| Formula | Symmetry | Case | expt. | Method | Remark | Conduction-band effective mass [m0] |
|---|---|---|---|---|---|---|
| GeSi2 | Cm | at 2 GPa | - | mBJ | doubtful | 0.31 |
| As1 Li2 P1 S6 | No. 8 | - | - | DFT-r2SCAN | - | 2.39 |
| Mg1 S3 Se2 Zn4 | No. 160 | -2.4% (0001) biaxial strain, out-of-plane dimension fixed | - | DFT-PBEsol | - | 0.16 |
| Pb2ZrSnO6 | I4mm | - | - | vdW-DF-cx | - | 0.32 |
| 2H-PbI$_{2}$ | - | -3.6% (0001) biaxial strain, out-of-plane dimension fixed | - | DFT (LDA) | - | 0.26 |
| Ga2Al3Sb2As3 | Cm | - | - | DFT-PBEsol | - | 0.05 |
| MgCd2ZnO4 | P3m1 | - | - | PBE+U | doubtful: the gap is so narrow that the bands may be inverted | 0.11 |
| B4 Ga1 N5 | No. 160 | - | - | r2SCAN+rVV10 | - | 0.49 |
| Al1 O4 Sc1 Zn1 | No. 160 | (0001) plane strained biaxially by -1.5% | - | DFT (LDA) | - | 0.43 |
| In2GeSiO7 | Cm | +3.6% biaxial strain in the (001) plane | - | DFT-PBE | - | 0.27 |
| Bi1 La2 O6 Ti1 | No. 146 | - | - | DFT-PBEsol | - | 4.70 |
| Al2PSb | R3m | -3% uniaxial strain along [0001] | - | revPBE | doubtful: the differences between the cells may be largely numerical noise or rounding | 0.16 |
| GaSe | - | sheet | - | GLLB-SC | - | 0.29 |
| Ge2 O6 Si1 Zr1 | No. 25 | lattice parameters set to Ge$_{2}$ZrTiO$_{6}$ values | - | DFT-PBEsol | - | 0.41 |
| Al2 As5 In3 | No. 44 | - | - | DFT-r2SCAN | - | 0.07 |
| Ba1 Cd1 O8 W2 | No. 82 | - | - | DFT (LDA) | - | 0.80 |
| WMoS3Te | P21/m | - | - | r2SCAN+rVV10 | doubtful | 0.57 |
| Hf1 O8 Si2 Sn1 | No. 71 | - | - | DFT-PBEsol | - | 0.34 |
| SnGe2SiO8 | Pmmm | - | - | DFT-r2SCAN | - | 0.28 |
| In1 O4 Sc1 Zn1 | No. 160 | - | - | DFT (LDA) | - | 0.25 |
| Te2 W1 | - | ultrathin sheet | - | MS2 | - | 0.30 |
| Al1 Se1 | - | ultrathin sheet, ε$_{xx}$ = +1.5%, other strain components zero, x ∥ shortest lattice vector | - | GLLB-SC | - | 0.36 |
| Al2 B2 Ba1 O7 | No. 155 | - | - | DFT-r2SCAN | - | 0.54 |
| Al5Sb3As2 | I-4m2 | - | - | revPBE | - | 0.10 |
| Ba2 F1 N1 | No. 164 | +4.5% (0001) biaxial strain, out-of-plane dimension fixed | - | PW91 | - | 0.31 |
| Mo1 S4 W1 | No. 187 | (0001) plane strained biaxially by -2.4% | - | PBE+D3(BJ) | - | 0.47 |
| Al1 H1 O2 | No. 205 | - | - | DFT (LDA) | - | 0.38 |
| Al8 As7 P1 | No. 25 | - | - | DFT-PBEsol | doubtful | 0.30 |
| C2 Si1 Zr1 | No. 186 | - | - | DFT-PBE | - | 0.46 |
| LiBeAs | P4/nmm | -1% uniaxial strain along [100] | - | DFT (LDA) | - | 0.30 |
| K1 La1 O6 Sn2 | No. 123 | - | - | rVV10+U | - | 0.19 |
| Al1 As1 | - | (110) plane strained biaxially by +1.6% | unstrained Al1 As1 (F-43m): electron mass = 0.71 m_e (density-of-states, X minimum) | DFT-PBE | doubtful | 0.33 |